{"formula": "bare amorphous HfO2", "case": "surface Hf atom (bonded to 5 O, and to F of the adsorbate; 1.7 Å below the adsorbate-free surface's top heavy atom) beside reacted HF (split into F (on Hf) and H (on O)), coverage 0.84 per nm²", "xc": "PBEsol ΔSCF on r²SCAN+rVV10 geometries", "remark": "its lab check passed, but had no case like this; one small patch, and a learned potential made the glass; its calibration, in a metal, may not carry over; other products may be lower; less sure for a transition metal in a compound", "Hf 4f7/2 binding energy (referenced to the vacuum level of the adsorbate-free surface, calibrated to one measured line) [eV]": 21.75}